Calculated properties

amorphous InGaZnO4 of low density (4.75 g/cm³), O atom (bonded to 1 In, 1 Ga and 1 Zn; 3.45 Å from the defect) at interstitial H (charge -1; as a hydroxyl; nearest metals Ga at 2.4 Å, Ga at 2.5 Å, Zn at 2.5 Å, Zn at 3.2 Å and In at 3.4 Å) / LAK on r2SCAN geometries (remark: such values missed their lab check; a learned potential made the glass; metals trap two of the electrons, and in HSE06 such forms are almost never as stable as charge +1; includes a lasting rearrangement of the glass) / quadrupole coupling C_Q of ¹⁷O 4.04 MHz